Computed values

HgAsP (R3m) by MACE-MPA-0 (machine-learned potential) -> heat of formation 0.04 eV atom⁻¹
FeGa5 (I4/mcm) by r²SCAN -> a-axis lattice constant 6.331 Å, c-axis lattice parameter 9.555 Å
ordered MgS0.8Se0.2 (100) (I4/mmm), 7.4 Å slab by HSE06 -> theoretical minimum vertical band gap 2.079 eV
Cr2Pt6B (Fm-3m) by PBEsol -> incompressibility 239 GPa
delta-Al3Ni2, Mn substitutional on Al (Mn_{Al}) (6-fold site), sublattice concentration 1/18 by r²SCAN -> substitutional energy 1.23 eV
Cu3SbSe4 (P-43m) by v2-sregTM -> density of states within about 0.4 eV of the Fermi energy 0.421 states/eV per atom
Ir3Cu (C2/m), neutral Ir vacancy (V_{Ir}) (next to 4 Cu and 8 Ir), Ir-rich environment, 36 atoms per supercell by PBEsol -> ΔE_f 2.04 eV
MgGe2I6 (C2/m) by rVV10 (remark: doubtful) -> harmonic mean of the directional hole effective masses 0.989 m_e